DFT results

4H-SiC, B–Ge complex ($\mathrm{B_{C}}$–$\mathrm{Ge_{Si}}$), 4H polytype, charge 0, spin 1/2, on the hexagonal site of Si and the quasi-cubic site of C, about C1 symmetry, nucleus: C with 4 Si at 1.89 to 1.90 Å, 3.04 Å from the atom with the most spin by r²SCAN on HSE06 geometries (remark: in a test radical the isotropic part was over 25% off the all-electron value) -> ¹³C Fermi contact term a 25.1 MHz, dipolar ¹³C hyperfine coupling constant T (A∥ = a$_{iso}$ + 2T) 11.4 MHz